compound & symmetry & system & theory & remark & result \\
\hline
W$_{3}$Se$_{5}$S & - & sheet & DFT-PBE & doubtful & electron affinity 3.3 eV \\
HfZrTiSe$_{6}$ & R3, rhombohedral & sheet, 1-layer & rev-vdW-DF2 & - & VBM depth below vacuum 5.6 eV \\
Pb6S3Se2Te & C2/m & (100) surface, 12.8 Å film & DFT-PBEsol & - & VBM depth below vacuum 4.5 eV \\
TiSi & Cmmm & (100) surface, 7.2 Å film & DFT-PBEsol & - & average nearest-neighbor distance 2.618 Å; film thickness t from the outermost nuclear positions 5.480 Å; minimum nearest-neighbour distance 2.587 Å \\
Hf5Zr3Si8 & C2 & - & DFT-r2SCAN & doubtful: it includes the strain energy of another functional's geometry & mixing energy relative to ZrSi and HfSi in the Cmcm structure 1.462 meV per atom \\
Li4AuCuSb2 & R3m & (11-20) surface, 6.8 Å film & DFT (LDA) & - & electron affinity 3.6 eV \\
TaTi$_{2}$Si$_{3}$C$_{6}$ & P3m1, trigonal & - & LDA (VWN) & doubtful & electronic density of states near the Fermi level (within about 0.4 eV) 0.185 states/eV per atom \\
ordered Sn$_{0.25}$Ge$_{0.375}$Si$_{0.375}$ & Pm, monoclinic & neutral V$_{Sn}$ defect (site 1 of 2), vs. pure elements, 32 atoms/cell & MACE-MPA-0 (machine-learned potential) & - & E$_{form}$ 1.4 eV \\